{"formula": "Cu2Sn2Te3", "sg": "P21/c", "case": "at 1 GPa", "xc": "GGA-PBEsol", "longest center-to-vertex distance in the Cu coordination polyhedron [Å]": 2.987, "ΔV/V [%]": -2.483}